Relaxed structures from a DFT study of the etch step (*NH)2(*O)Si(OH) + H2O(g) + H2O(g) → (*NH)(*O)Si(OH)2 + *NH2 + H2O(g) (H2O breaking the Si-N back bond, with a second H2O as the proton's relay) on amorphous Si2N2O with 1.7 NH2, 3.4 OH and 3.4 NH per nm²

They can include metastable forms, forms that only their symmetry keeps from distorting, and reference structures, such as a clean host or a free molecule. Many lattices were held, and may come from another functional. Learned potentials proposed many of the starting structures, and made any amorphous part.

A slab (28 H, 38 N, 20 O and 35 Si atoms), relaxed in r2SCAN+rVV10 with the first 43 atoms held:
121
Lattice="10.922 0 0 0.0679 10.7905 0 0 0 27.5" pbc="T T F"
H 0.708 9.594 6
H 10.115 7.177 6.79
N 0.896 10.101 6.853
H 7.609 5.787 6.981
H 4.85 7.588 7.139
H 3.106 3.447 7.18
H 0.412 4.178 7.151
H 6.426 8.573 7.28
H 3.903 5.499 7.486
H 7.761 3.693 7.649
O 9.733 1.228 7.785
H 4.053 0.94 7.923
N 7.094 8.241 7.956
Si 10.594 10.637 7.956
N 2.712 3.195 8.079
Si 4.576 6.609 8.206
Si 7.427 6.565 8.23
Si 10.137 7.73 8.165
N 9.49 9.339 8.226
N 7.232 0.273 8.261
Si 1.631 9.395 8.302
H 3.095 9.39 8.338
N 7.762 3.069 8.437
Si 1.142 3.917 8.402
H 6.286 0.528 8.525
Si 8.35 1.501 8.583
N 0.922 7.84 8.628
Si 3.59 1.934 8.909
Si 7.85 9.495 8.861
N 6.018 6.035 9.082
N 8.939 6.819 9.06
N 0.775 10.541 9.269
N 3.588 7.161 9.469
O 0.424 2.97 9.571
N 1.164 5.246 9.554
Si 1.85 6.815 9.665
O 4.874 2.335 9.835
O 2.588 1.441 10.069
Si 8.107 3.356 10.133
N 8.503 1.684 10.305
N 9.365 4.446 10.44
Si 9.002 6.091 10.548
Si 0.161 4.258 10.594
Si 1.456 0.442 10.605
N 7.652 9.657 10.613
Si 6.164 5.466 10.731
N 6.687 3.828 10.954
Si 3.834 7.174 11.187
Si 7.765 0.536 11.254
Si 5.571 2.562 11.285
O 10.338 6.604 11.293
N 2.102 7.255 11.347
O 2.451 10.038 11.265
N 7.526 6.308 11.393
O 4.795 5.887 11.498
N 0.421 1.041 11.877
N 6.267 1.107 11.966
O 4.393 8.372 12.136
Si 1.805 8.783 12.058
N 0.134 9.106 12.067
O 4.584 3.354 12.278
N 0.412 4.021 12.328
Si 7.957 9.213 12.326
N 8.796 10.731 12.536
Si 10.423 7.64 12.552
Si 10.462 10.61 12.672
Si 0.819 2.414 12.86
Si 8.001 6.42 13.04
N 8.826 7.919 12.973
N 2.437 2.216 13.312
N 6.633 9.342 13.425
Si 5.921 0.184 13.454
Si 3.666 3.358 13.576
Si 10.731 5.077 13.717
N 0.363 6.743 13.708
N 2.309 8.692 13.707
Si 3.987 8.98 13.653
N 4.305 10.687 13.744
N 8.974 5.165 13.783
O 3.165 4.811 14.059
O 10.896 2.154 14.264
N 6.859 6.468 14.285
O 10.723 10.47 14.302
Si 3.232 1.121 14.406
O 6.593 1.017 14.7
Si 6.44 8.113 14.713
O 6.705 3.732 14.757
Si 1.399 7.674 14.761
N 4.343 2.421 14.87
N 4.768 8.218 14.948
Si 7.65 5.046 14.98
Si 0.325 0.879 15.229
N 0.607 4.583 15.172
Si 5.997 2.388 15.347
Si 2.268 5.023 15.43
H 4.239 7.47 15.395
N 2.008 0.677 15.517
H 0.366 3.661 15.51
H 10.814 9.128 15.457
N 2.364 6.679 15.752
O 0.502 8.495 15.874
O 7.353 8.569 15.994
H 2.28 10.762 16.218
H 3.364 3.368 16.381
H 9.536 0.901 16.649
N 8.009 5.131 16.62
H 7.591 7.861 16.603
O 10.497 0.966 16.657
O 2.852 4.145 16.675
H 10.812 5.721 16.703
H 2.343 6.881 16.761
N 6.304 2.312 17.024
H 8.794 5.666 16.99
H 10.708 7.212 17.014
H 7.837 4.299 17.169
O 10.51 6.337 17.401
H 6.263 1.401 17.463
H 5.889 3.005 17.634
H 2.499 5.407 18.451
H 1.22 6.244 18.515
O 2.184 6.302 18.635

A slab (28 H, 38 N, 20 O and 35 Si atoms), relaxed in r2SCAN+rVV10 with the first 43 atoms held:
121
Lattice="10.922 0 0 0.0679 10.7905 0 0 0 27.5" pbc="T T F"
H 0.708 9.594 6
H 10.115 7.177 6.79
N 0.896 10.101 6.853
H 7.609 5.787 6.981
H 4.85 7.588 7.139
H 3.106 3.447 7.18
H 0.412 4.178 7.151
H 6.426 8.573 7.28
H 3.903 5.499 7.486
H 7.761 3.693 7.649
O 9.733 1.228 7.785
H 4.053 0.94 7.923
N 7.094 8.241 7.956
Si 10.594 10.637 7.956
N 2.712 3.195 8.079
Si 4.576 6.609 8.206
Si 7.427 6.565 8.23
Si 10.137 7.73 8.165
N 9.49 9.339 8.226
N 7.232 0.273 8.261
Si 1.631 9.395 8.302
H 3.095 9.39 8.338
N 7.762 3.069 8.437
Si 1.142 3.917 8.402
H 6.286 0.528 8.525
Si 8.35 1.501 8.583
N 0.922 7.84 8.628
Si 3.59 1.934 8.909
Si 7.85 9.495 8.861
N 6.018 6.035 9.082
N 8.939 6.819 9.06
N 0.775 10.541 9.269
N 3.588 7.161 9.469
O 0.424 2.97 9.571
N 1.164 5.246 9.554
Si 1.85 6.815 9.665
O 4.874 2.335 9.835
O 2.588 1.441 10.069
Si 8.107 3.356 10.133
N 8.503 1.684 10.305
N 9.365 4.446 10.44
Si 9.002 6.091 10.548
Si 0.161 4.258 10.594
Si 1.461 0.437 10.602
N 7.648 9.66 10.61
Si 6.165 5.466 10.73
N 6.682 3.829 10.958
Si 3.841 7.17 11.179
Si 7.754 0.544 11.255
Si 5.533 2.592 11.315
O 10.346 6.592 11.294
N 2.107 7.251 11.344
O 2.46 10.036 11.259
N 7.525 6.317 11.387
O 4.796 5.884 11.496
N 0.417 1.03 11.869
N 6.261 1.124 11.976
O 4.426 8.37 12.103
Si 1.826 8.78 12.056
N 0.153 9.1 12.087
O 4.551 3.418 12.31
N 0.443 3.995 12.327
Si 7.967 9.204 12.315
N 8.798 10.726 12.526
Si 10.442 7.632 12.555
Si 10.461 10.605 12.669
Si 0.863 2.38 12.846
Si 8.015 6.419 13.028
N 8.845 7.914 12.965
N 2.476 2.166 13.258
N 6.652 9.316 13.417
Si 5.948 0.164 13.451
Si 3.613 3.397 13.629
Si 10.747 5.071 13.633
Si 4.036 8.946 13.633
N 9.001 5.148 13.713
N 0.389 6.709 13.692
N 2.359 8.652 13.684
N 4.342 10.648 13.728
O 0.052 2.16 14.283
O 2.941 4.693 14.293
N 6.91 6.444 14.304
O 10.721 10.492 14.303
Si 3.278 1.092 14.356
O 6.644 0.973 14.7
O 6.755 3.692 14.692
Si 1.473 7.605 14.725
Si 6.477 8.09 14.722
N 4.398 2.376 14.806
Si 7.706 4.993 14.94
N 4.802 8.175 14.932
Si 0.388 0.863 15.235
N 0.452 4.557 15.244
Si 6.041 2.359 15.306
H 10.943 9.156 15.317
H 0.269 3.559 15.371
H 4.272 7.414 15.359
N 2.064 0.639 15.479
N 2.419 6.67 15.783
O 0.564 8.492 15.783
Si 2.205 4.957 15.939
H 10.77 5.019 15.936
O 7.372 8.573 16.002
H 3.662 3.245 16.109
H 2.355 10.741 16.19
N 8.196 4.978 16.537
H 7.819 7.897 16.522
H 9.626 0.837 16.689
O 10.58 0.964 16.672
O 3.135 3.83 16.692
H 2.301 7.07 16.712
H 10.517 7.519 16.947
N 6.321 2.325 16.992
H 8.832 5.658 16.962
H 7.919 4.212 17.135
H 6.309 1.412 17.427
O 1.373 5.188 17.486
O 10.123 6.804 17.482
H 5.795 2.974 17.565
H 10.897 6.241 17.71
H 1.644 4.517 18.117

A slab (28 H, 38 N, 20 O and 35 Si atoms), relaxed in r2SCAN+rVV10 with the first 43 atoms held:
121
Lattice="10.922 0 0 0.0679 10.7905 0 0 0 27.5" pbc="T T F"
H 0.708 9.594 6
H 10.115 7.177 6.79
N 0.896 10.101 6.853
H 7.609 5.787 6.981
H 4.85 7.588 7.139
H 3.106 3.447 7.18
H 0.412 4.178 7.151
H 6.426 8.573 7.28
H 3.903 5.499 7.486
H 7.761 3.693 7.649
O 9.733 1.228 7.785
H 4.053 0.94 7.923
N 7.094 8.241 7.956
Si 10.594 10.637 7.956
N 2.712 3.195 8.079
Si 4.576 6.609 8.206
Si 7.427 6.565 8.23
Si 10.137 7.73 8.165
N 9.49 9.339 8.226
N 7.232 0.273 8.261
Si 1.631 9.395 8.302
H 3.095 9.39 8.338
N 7.762 3.069 8.437
Si 1.142 3.917 8.402
H 6.286 0.528 8.525
Si 8.35 1.501 8.583
N 0.922 7.84 8.628
Si 3.59 1.934 8.909
Si 7.85 9.495 8.861
N 6.018 6.035 9.082
N 8.939 6.819 9.06
N 0.775 10.541 9.269
N 3.588 7.161 9.469
O 0.424 2.97 9.571
N 1.164 5.246 9.554
Si 1.85 6.815 9.665
O 4.874 2.335 9.835
O 2.588 1.441 10.069
Si 8.107 3.356 10.133
N 8.503 1.684 10.305
N 9.365 4.446 10.44
Si 9.002 6.091 10.548
Si 0.161 4.258 10.594
Si 1.466 0.429 10.609
N 7.663 9.663 10.614
Si 6.162 5.464 10.723
N 6.689 3.831 10.952
Si 3.839 7.165 11.186
Si 7.777 0.541 11.262
Si 5.57 2.567 11.286
O 10.333 6.614 11.295
N 2.106 7.239 11.35
O 2.45 10.015 11.271
N 7.508 6.333 11.372
O 4.792 5.874 11.495
N 0.447 1.022 11.893
N 6.278 1.116 11.97
O 4.418 8.355 12.137
Si 1.814 8.758 12.073
N 0.147 9.085 12.12
O 4.573 3.357 12.267
N 0.406 4.009 12.325
Si 7.965 9.216 12.321
N 8.815 10.729 12.54
Si 10.419 7.615 12.583
Si 10.479 10.602 12.694
Si 0.832 2.416 12.858
Si 7.961 6.436 13.019
N 8.819 7.919 12.985
N 2.444 2.264 13.324
Si 5.92 0.188 13.448
N 6.634 9.344 13.409
Si 3.687 3.39 13.592
Si 4.016 8.979 13.645
Si 10.681 5.03 13.704
N 8.931 5.158 13.66
N 0.355 6.685 13.722
N 2.351 8.612 13.715
N 4.293 10.697 13.705
O 3.319 4.873 14.118
O 10.888 2.137 14.239
N 6.881 6.484 14.337
O 10.739 10.465 14.335
Si 3.25 1.146 14.387
O 6.592 0.995 14.71
O 6.766 3.702 14.678
Si 1.447 7.557 14.743
Si 6.495 8.163 14.756
N 4.373 2.421 14.85
Si 7.723 5.001 14.932
N 4.82 8.291 14.969
Si 0.346 0.905 15.231
N 0.317 4.494 15.208
Si 6.025 2.398 15.322
H 0.11 9.189 15.316
N 2.029 0.687 15.503
H 5.411 5.839 15.485
H 10.924 3.647 15.641
H 4.298 7.729 15.627
Si 3.307 5.225 15.728
O 0.569 8.473 15.814
H 0.457 5.216 15.898
N 2.359 6.637 15.856
O 7.31 8.633 16.068
O 4.853 5.471 16.193
H 2.301 10.73 16.159
H 8.091 8.156 16.414
N 8.193 4.985 16.533
H 9.557 0.946 16.641
O 10.519 0.992 16.665
H 3.141 3.248 16.675
O 2.727 4.115 16.765
H 2.231 6.976 16.803
H 10.294 7.866 16.787
N 6.351 2.382 17
H 8.769 5.697 16.963
H 7.997 4.179 17.107
O 9.504 7.522 17.277
H 6.231 1.505 17.488
H 5.955 3.141 17.542
H 9.522 7.945 18.141

A slab (28 H, 38 N, 20 O and 35 Si atoms), relaxed in r2SCAN+rVV10 with the first 43 atoms held:
121
Lattice="10.922 0 0 0.0679 10.7905 0 0 0 27.5" pbc="T T F"
H 0.708 9.594 6
H 10.115 7.177 6.79
N 0.896 10.101 6.853
H 7.609 5.787 6.981
H 4.85 7.588 7.139
H 3.106 3.447 7.18
H 0.412 4.178 7.151
H 6.426 8.573 7.28
H 3.903 5.499 7.486
H 7.761 3.693 7.649
O 9.733 1.228 7.785
H 4.053 0.94 7.923
N 7.094 8.241 7.956
Si 10.594 10.637 7.956
N 2.712 3.195 8.079
Si 4.576 6.609 8.206
Si 7.427 6.565 8.23
Si 10.137 7.73 8.165
N 9.49 9.339 8.226
N 7.232 0.273 8.261
Si 1.631 9.395 8.302
H 3.095 9.39 8.338
N 7.762 3.069 8.437
Si 1.142 3.917 8.402
H 6.286 0.528 8.525
Si 8.35 1.501 8.583
N 0.922 7.84 8.628
Si 3.59 1.934 8.909
Si 7.85 9.495 8.861
N 6.018 6.035 9.082
N 8.939 6.819 9.06
N 0.775 10.541 9.269
N 3.588 7.161 9.469
O 0.424 2.97 9.571
N 1.164 5.246 9.554
Si 1.85 6.815 9.665
O 4.874 2.335 9.835
O 2.588 1.441 10.069
Si 8.107 3.356 10.133
N 8.503 1.684 10.305
N 9.365 4.446 10.44
Si 9.002 6.091 10.548
Si 0.161 4.258 10.594
Si 1.457 0.44 10.608
N 7.653 9.658 10.609
Si 6.162 5.464 10.727
N 6.686 3.827 10.954
Si 3.832 7.17 11.188
Si 7.767 0.537 11.253
Si 5.568 2.564 11.29
O 10.335 6.599 11.298
N 2.101 7.249 11.348
O 2.45 10.031 11.267
N 7.523 6.308 11.384
O 4.792 5.881 11.496
N 0.431 1.042 11.885
N 6.265 1.106 11.958
N 0.129 9.102 12.047
O 4.39 8.366 12.142
Si 1.8 8.776 12.06
O 4.604 3.348 12.317
N 0.406 4.017 12.331
Si 7.957 9.216 12.318
N 8.799 10.73 12.532
Si 10.419 7.643 12.551
Si 10.468 10.606 12.67
Si 0.82 2.413 12.881
Si 7.994 6.424 13.026
N 8.819 7.919 12.97
N 2.442 2.233 13.337
Si 5.914 0.186 13.44
N 6.625 9.342 13.405
Si 3.677 3.364 13.613
Si 10.734 5.08 13.717
N 0.354 6.748 13.709
N 2.302 8.676 13.713
Si 3.975 8.982 13.653
N 4.3 10.69 13.732
N 8.972 5.176 13.781
O 3.192 4.819 14.114
O 10.896 2.128 14.281
N 6.827 6.452 14.253
O 10.742 10.434 14.285
Si 3.232 1.118 14.413
O 6.583 1.011 14.692
Si 6.433 8.1 14.683
O 6.801 3.688 14.821
Si 1.369 7.677 14.779
N 4.347 2.416 14.91
Si 7.662 5.059 14.956
N 4.767 8.232 14.955
N 0.605 4.566 15.15
Si 0.314 0.837 15.235
Si 6 2.376 15.389
H 4.241 7.483 15.404
N 2.013 0.633 15.502
H 0.33 3.671 15.526
Si 2.236 5.014 15.453
H 10.755 9.061 15.578
N 2.351 6.677 15.779
O 0.52 8.476 15.924
O 7.399 8.427 15.966
H 2.277 10.655 16.137
H 7.483 9.356 16.206
H 3.451 3.448 16.408
O 10.485 0.851 16.649
N 8.14 5.218 16.591
O 2.794 4.111 16.699
H 8.602 6.095 16.813
H 2.192 6.91 16.754
H 9.883 1.607 16.908
N 6.158 2.41 17.079
H 9.042 3.751 17.214
H 7.395 5.061 17.265
H 7.086 2.416 17.491
H 5.534 1.854 17.647
O 9.282 2.905 17.66
H 1.634 3.259 17.929
H 0.935 1.893 18.007
H 10.142 3.071 18.109
O 0.977 2.757 18.442

A slab (28 H, 38 N, 20 O and 35 Si atoms), relaxed in r2SCAN+rVV10 with the first 43 atoms held:
121
Lattice="10.922 0 0 0.0679 10.7905 0 0 0 27.5" pbc="T T F"
H 0.708 9.594 6
H 10.115 7.177 6.79
N 0.896 10.101 6.853
H 7.609 5.787 6.981
H 4.85 7.588 7.139
H 3.106 3.447 7.18
H 0.412 4.178 7.151
H 6.426 8.573 7.28
H 3.903 5.499 7.486
H 7.761 3.693 7.649
O 9.733 1.228 7.785
H 4.053 0.94 7.923
N 7.094 8.241 7.956
Si 10.594 10.637 7.956
N 2.712 3.195 8.079
Si 4.576 6.609 8.206
Si 7.427 6.565 8.23
Si 10.137 7.73 8.165
N 9.49 9.339 8.226
N 7.232 0.273 8.261
Si 1.631 9.395 8.302
H 3.095 9.39 8.338
N 7.762 3.069 8.437
Si 1.142 3.917 8.402
H 6.286 0.528 8.525
Si 8.35 1.501 8.583
N 0.922 7.84 8.628
Si 3.59 1.934 8.909
Si 7.85 9.495 8.861
N 6.018 6.035 9.082
N 8.939 6.819 9.06
N 0.775 10.541 9.269
N 3.588 7.161 9.469
O 0.424 2.97 9.571
N 1.164 5.246 9.554
Si 1.85 6.815 9.665
O 4.874 2.335 9.835
O 2.588 1.441 10.069
Si 8.107 3.356 10.133
N 8.503 1.684 10.305
N 9.365 4.446 10.44
Si 9.002 6.091 10.548
Si 0.161 4.258 10.594
Si 1.457 0.44 10.609
N 7.655 9.657 10.609
Si 6.162 5.464 10.728
N 6.686 3.827 10.954
Si 3.831 7.17 11.189
Si 7.769 0.536 11.253
Si 5.569 2.563 11.289
O 10.334 6.599 11.298
N 2.101 7.249 11.348
O 2.45 10.031 11.268
N 7.523 6.307 11.387
O 4.791 5.88 11.496
N 0.432 1.042 11.884
N 6.264 1.102 11.953
N 0.13 9.103 12.049
O 4.388 8.365 12.144
Si 1.8 8.776 12.061
O 4.612 3.344 12.324
N 0.409 4.018 12.328
Si 7.959 9.215 12.317
N 8.801 10.73 12.533
Si 10.419 7.643 12.551
Si 10.47 10.608 12.675
Si 0.82 2.413 12.88
Si 7.995 6.423 13.028
N 8.82 7.919 12.971
N 2.443 2.233 13.337
Si 5.908 0.183 13.434
N 6.624 9.341 13.401
Si 3.68 3.36 13.616
Si 10.738 5.078 13.713
N 0.355 6.746 13.707
N 2.301 8.674 13.714
Si 3.974 8.98 13.657
N 4.296 10.689 13.738
N 8.975 5.172 13.778
O 3.201 4.819 14.114
O 10.889 2.134 14.274
N 6.836 6.452 14.264
O 10.749 10.436 14.287
Si 3.223 1.116 14.42
O 6.581 1.01 14.683
Si 6.438 8.104 14.684
O 6.793 3.694 14.83
Si 1.366 7.678 14.779
N 4.345 2.413 14.92
Si 7.673 5.056 14.959
N 4.771 8.227 14.955
N 0.613 4.565 15.144
Si 0.292 0.85 15.245
Si 6.003 2.372 15.382
Si 2.241 5.019 15.445
H 4.245 7.479 15.405
N 1.997 0.656 15.511
H 0.336 3.67 15.52
H 10.764 9.073 15.573
N 2.35 6.679 15.781
O 0.511 8.47 15.924
O 7.403 8.451 15.963
H 7.571 9.386 16.122
H 2.26 10.723 16.196
H 3.412 3.412 16.405
O 10.396 0.838 16.614
N 8.174 5.193 16.59
O 2.806 4.124 16.698
H 8.64 6.067 16.817
H 2.17 6.904 16.755
H 10.082 1.691 17.033
N 6.191 2.386 17.077
H 9.245 3.812 17.242
H 7.443 5.022 17.274
H 7.139 2.419 17.441
H 5.66 1.718 17.619
O 9.634 3.054 17.733
H 1.739 3.986 18.135
H 10.428 3.414 18.186
O 1.02 4.065 18.793
H 1.377 3.732 19.62

A slab (28 H, 38 N, 20 O and 35 Si atoms), relaxed in r2SCAN+rVV10 with the first 43 atoms held:
121
Lattice="10.922 0 0 0.0679 10.7905 0 0 0 27.5" pbc="T T F"
H 0.708 9.594 6
H 10.115 7.177 6.79
N 0.896 10.101 6.853
H 7.609 5.787 6.981
H 4.85 7.588 7.139
H 3.106 3.447 7.18
H 0.412 4.178 7.151
H 6.426 8.573 7.28
H 3.903 5.499 7.486
H 7.761 3.693 7.649
O 9.733 1.228 7.785
H 4.053 0.94 7.923
N 7.094 8.241 7.956
Si 10.594 10.637 7.956
N 2.712 3.195 8.079
Si 4.576 6.609 8.206
Si 7.427 6.565 8.23
Si 10.137 7.73 8.165
N 9.49 9.339 8.226
N 7.232 0.273 8.261
Si 1.631 9.395 8.302
H 3.095 9.39 8.338
N 7.762 3.069 8.437
Si 1.142 3.917 8.402
H 6.286 0.528 8.525
Si 8.35 1.501 8.583
N 0.922 7.84 8.628
Si 3.59 1.934 8.909
Si 7.85 9.495 8.861
N 6.018 6.035 9.082
N 8.939 6.819 9.06
N 0.775 10.541 9.269
N 3.588 7.161 9.469
O 0.424 2.97 9.571
N 1.164 5.246 9.554
Si 1.85 6.815 9.665
O 4.874 2.335 9.835
O 2.588 1.441 10.069
Si 8.107 3.356 10.133
N 8.503 1.684 10.305
N 9.365 4.446 10.44
Si 9.002 6.091 10.548
Si 0.161 4.258 10.594
Si 1.457 0.441 10.608
N 7.655 9.657 10.61
Si 6.162 5.465 10.728
N 6.686 3.828 10.954
Si 3.832 7.174 11.189
Si 7.769 0.536 11.253
Si 5.571 2.562 11.287
O 10.335 6.598 11.298
N 2.102 7.251 11.348
O 2.45 10.034 11.27
N 7.522 6.308 11.386
O 4.793 5.885 11.498
N 0.429 1.043 11.881
N 6.264 1.103 11.954
N 0.129 9.102 12.046
O 4.387 8.372 12.145
Si 1.8 8.778 12.061
O 4.608 3.344 12.315
N 0.408 4.017 12.328
Si 7.958 9.217 12.321
Si 10.419 7.644 12.549
N 8.801 10.73 12.535
Si 10.47 10.607 12.672
Si 0.816 2.412 12.879
Si 7.994 6.423 13.028
N 8.819 7.918 12.971
N 2.439 2.232 13.335
Si 5.915 0.189 13.441
N 6.625 9.345 13.41
Si 3.671 3.366 13.602
Si 10.733 5.077 13.711
N 0.353 6.746 13.708
N 2.3 8.678 13.715
Si 3.973 8.987 13.659
N 4.3 10.697 13.75
N 8.969 5.166 13.772
O 3.186 4.826 14.093
O 10.884 2.133 14.273
N 6.839 6.456 14.267
O 10.758 10.433 14.282
Si 3.221 1.123 14.428
O 6.598 1.031 14.676
Si 6.435 8.103 14.691
O 6.751 3.714 14.843
Si 1.364 7.679 14.779
N 4.332 2.434 14.92
Si 7.668 5.051 14.958
N 4.768 8.228 14.953
N 0.608 4.564 15.145
Si 0.289 0.847 15.245
Si 5.986 2.363 15.389
Si 2.237 5.02 15.435
H 4.239 7.483 15.405
N 1.994 0.671 15.52
H 0.336 3.664 15.512
H 10.754 9.063 15.587
N 2.35 6.676 15.78
O 0.509 8.464 15.928
O 7.392 8.435 15.978
H 7.46 9.363 16.227
H 2.264 10.759 16.225
H 3.365 3.36 16.312
O 10.386 0.828 16.609
N 8.213 5.187 16.575
O 2.828 4.106 16.667
H 8.704 6.053 16.78
H 2.172 6.904 16.754
H 10.076 1.679 17.039
N 6.138 2.174 17.071
H 9.254 3.774 17.258
H 7.506 5.038 17.287
H 7.046 1.993 17.479
H 5.569 2.72 17.7
O 9.637 3.021 17.758
H 1.782 3.834 18.1
H 10.458 3.36 18.18
O 1.107 3.818 18.809
H 1.438 3.205 19.472

A slab (28 H, 38 N, 20 O and 35 Si atoms), relaxed in r2SCAN+rVV10 with the first 43 atoms held:
121
Lattice="10.922 0 0 0.0679 10.7905 0 0 0 27.5" pbc="T T F"
H 0.708 9.594 6
H 10.115 7.177 6.79
N 0.896 10.101 6.853
H 7.609 5.787 6.981
H 4.85 7.588 7.139
H 3.106 3.447 7.18
H 0.412 4.178 7.151
H 6.426 8.573 7.28
H 3.903 5.499 7.486
H 7.761 3.693 7.649
O 9.733 1.228 7.785
H 4.053 0.94 7.923
N 7.094 8.241 7.956
Si 10.594 10.637 7.956
N 2.712 3.195 8.079
Si 4.576 6.609 8.206
Si 7.427 6.565 8.23
Si 10.137 7.73 8.165
N 9.49 9.339 8.226
N 7.232 0.273 8.261
Si 1.631 9.395 8.302
H 3.095 9.39 8.338
N 7.762 3.069 8.437
Si 1.142 3.917 8.402
H 6.286 0.528 8.525
Si 8.35 1.501 8.583
N 0.922 7.84 8.628
Si 3.59 1.934 8.909
Si 7.85 9.495 8.861
N 6.018 6.035 9.082
N 8.939 6.819 9.06
N 0.775 10.541 9.269
N 3.588 7.161 9.469
O 0.424 2.97 9.571
N 1.164 5.246 9.554
Si 1.85 6.815 9.665
O 4.874 2.335 9.835
O 2.588 1.441 10.069
Si 8.107 3.356 10.133
N 8.503 1.684 10.305
N 9.365 4.446 10.44
Si 9.002 6.091 10.548
Si 0.161 4.258 10.594
Si 1.456 0.442 10.605
N 7.653 9.656 10.612
Si 6.165 5.466 10.731
N 6.688 3.828 10.955
Si 3.835 7.174 11.187
Si 7.765 0.535 11.253
Si 5.571 2.562 11.286
O 10.338 6.605 11.291
N 2.102 7.255 11.347
O 2.451 10.038 11.264
N 7.526 6.307 11.394
O 4.795 5.887 11.498
N 0.423 1.041 11.879
N 6.265 1.105 11.962
O 4.393 8.375 12.134
Si 1.805 8.784 12.058
N 0.134 9.107 12.07
O 4.586 3.353 12.283
N 0.412 4.02 12.328
Si 7.958 9.211 12.324
N 8.796 10.729 12.535
Si 10.424 7.639 12.551
Si 10.461 10.611 12.673
Si 0.822 2.415 12.862
Si 8.002 6.419 13.04
N 8.828 7.917 12.973
N 2.439 2.218 13.315
Si 5.921 0.181 13.449
N 6.633 9.339 13.421
Si 3.67 3.359 13.583
Si 10.732 5.076 13.718
N 0.364 6.741 13.706
N 2.309 8.692 13.706
Si 3.988 8.979 13.651
N 4.306 10.687 13.743
N 8.974 5.164 13.784
O 3.168 4.811 14.069
O 10.898 2.157 14.266
N 6.858 6.466 14.284
O 10.72 10.476 14.304
Si 3.234 1.121 14.407
O 6.597 1.013 14.692
Si 6.44 8.111 14.709
O 6.703 3.729 14.755
Si 1.399 7.674 14.759
N 4.345 2.419 14.875
N 4.768 8.215 14.945
Si 7.647 5.044 14.979
Si 0.327 0.883 15.231
N 0.605 4.585 15.175
Si 6.002 2.381 15.345
Si 2.267 5.025 15.439
H 4.239 7.467 15.392
H 10.82 9.141 15.436
N 2.009 0.68 15.517
H 0.364 3.665 15.517
N 2.361 6.683 15.756
O 0.496 8.501 15.862
O 7.356 8.572 15.988
H 2.282 10.776 16.229
H 3.359 3.374 16.397
N 7.998 5.125 16.621
H 7.574 7.87 16.611
H 9.545 0.884 16.661
O 10.504 0.968 16.662
O 2.849 4.153 16.687
H 10.777 5.749 16.68
H 2.321 6.886 16.766
N 6.325 2.288 17.018
H 8.772 5.676 16.992
H 10.671 7.248 16.965
H 7.844 4.285 17.164
H 6.293 1.371 17.445
O 10.463 6.378 17.363
H 5.916 2.97 17.642
H 2.402 5.493 18.547
H 1.111 6.315 18.472
O 2.069 6.394 18.636

A slab (26 H, 38 N, 19 O and 35 Si atoms), relaxed in r2SCAN+rVV10 with the first 43 atoms held:
118
Lattice="10.922 0 0 0.0679 10.7905 0 0 0 27.5" pbc="T T F"
H 0.708 9.594 6
H 10.115 7.177 6.79
N 0.896 10.101 6.853
H 7.609 5.787 6.981
H 4.85 7.588 7.139
H 3.106 3.447 7.18
H 0.412 4.178 7.151
H 6.426 8.573 7.28
H 3.903 5.499 7.486
H 7.761 3.693 7.649
O 9.733 1.228 7.785
H 4.053 0.94 7.923
N 7.094 8.241 7.956
Si 10.594 10.637 7.956
N 2.712 3.195 8.079
Si 4.576 6.609 8.206
Si 7.427 6.565 8.23
Si 10.137 7.73 8.165
N 9.49 9.339 8.226
N 7.232 0.273 8.261
Si 1.631 9.395 8.302
H 3.095 9.39 8.338
N 7.762 3.069 8.437
Si 1.142 3.917 8.402
H 6.286 0.528 8.525
Si 8.35 1.501 8.583
N 0.922 7.84 8.628
Si 3.59 1.934 8.909
Si 7.85 9.495 8.861
N 6.018 6.035 9.082
N 8.939 6.819 9.06
N 0.775 10.541 9.269
N 3.588 7.161 9.469
O 0.424 2.97 9.571
N 1.164 5.246 9.554
Si 1.85 6.815 9.665
O 4.874 2.335 9.835
O 2.588 1.441 10.069
Si 8.107 3.356 10.133
N 8.503 1.684 10.305
N 9.365 4.446 10.44
Si 9.002 6.091 10.548
Si 0.161 4.258 10.594
Si 1.466 0.428 10.613
N 7.657 9.668 10.615
Si 6.155 5.458 10.713
N 6.688 3.829 10.953
Si 3.837 7.159 11.19
Si 7.776 0.542 11.261
Si 5.574 2.563 11.286
N 7.501 6.339 11.331
O 10.331 6.6 11.307
O 2.446 10.01 11.278
N 2.105 7.233 11.352
O 4.783 5.86 11.483
N 0.45 1.02 11.905
N 6.28 1.117 11.976
Si 1.805 8.75 12.077
N 0.139 9.076 12.098
O 4.412 8.341 12.157
O 4.59 3.341 12.289
Si 7.959 9.226 12.325
N 0.374 4.007 12.35
N 8.813 10.734 12.54
Si 10.411 7.615 12.586
Si 10.476 10.589 12.69
Si 0.816 2.414 12.879
Si 7.93 6.448 12.968
N 8.804 7.918 12.965
N 2.436 2.286 13.339
N 6.634 9.358 13.424
Si 5.915 0.193 13.456
Si 3.695 3.392 13.604
Si 10.619 5.047 13.727
N 8.875 5.174 13.654
N 0.333 6.689 13.741
N 2.332 8.606 13.724
Si 3.995 8.98 13.658
N 4.286 10.701 13.697
O 3.394 4.883 14.149
N 6.759 6.469 14.183
O 10.916 2.112 14.287
O 10.733 10.42 14.319
Si 3.235 1.137 14.38
O 6.572 1.018 14.725
O 6.779 3.703 14.748
Si 6.456 8.114 14.706
Si 1.427 7.56 14.776
N 4.347 2.413 14.879
Si 7.617 5.095 14.885
N 4.803 8.331 15.002
Si 0.342 0.828 15.234
Si 5.987 2.413 15.341
N 0.054 4.555 15.318
N 2.032 0.652 15.501
H 10.854 8.985 15.54
H 0.169 3.593 15.577
H 4.302 7.682 15.594
H 0.709 5.131 15.825
Si 3.326 5.201 15.762
N 2.401 6.621 15.851
O 0.596 8.394 15.921
O 7.423 8.41 15.987
H 2.308 10.649 16.103
H 7.89 7.614 16.296
O 4.815 5.423 16.409
N 8.208 5.432 16.45
H 2.933 3.145 16.501
O 2.583 4.035 16.637
H 9.189 5.188 16.568
H 9.603 0.569 16.666
O 10.515 0.879 16.67
H 2.225 6.945 16.798
H 5.144 4.637 16.879
N 6.094 2.594 17.049
H 7.657 5.224 17.271
H 7.023 2.679 17.443
H 5.554 1.958 17.622
